HSE06 ΔSCF on r²SCAN geometries predicts that In on Ga's site in InGaZnO4 (P2/m) (Ga and Zn ordered in rows, charge 0, atom: O with 4 In at 2.08 to 2.22 Å, 2.1 Å from the defect) (remark: such values missed their lab check) has an O 1s XPS chemical shift vs. the equivalent site in the defect-free crystal of 0.08 eV and an O 1s XPS chemical shift vs. the mean of all oxygen sites in the defect-free crystal of -0.02 eV.